DFT results

1. MgHg2ZnTe3S (space group Cm): PET-OMat-S (machine-learned potential) average volume per atom 31.5 Å^3/atom
2. trigonal copper hafnium nitride (CuHfN2) (space group P3m1, #156): SevenNet-0 (machine-learned potential) average volume per atom 12.0 Å^3/atom